DFT results

r2SCAN predicts that BiCu3Mn4O12 (Im-3) has a largest atomic moment of 2.73 μB, a magnetisation of 0.60 T, a size of the spin polarisation at Fermi level of 100 % and a lead of parallel spins over the best other order of -74 meV per magnetic atom. r2SCAN gives SmMoFe11 (Imm2, no. 44) (remark: 4f moments left out) a largest atomic moment of 2.96 μB, a magnetisation of 1.74 T, a size of the spin polarisation at Fermi level of 3 % and a lead of parallel spins over the best other order of 63 meV per magnetic atom.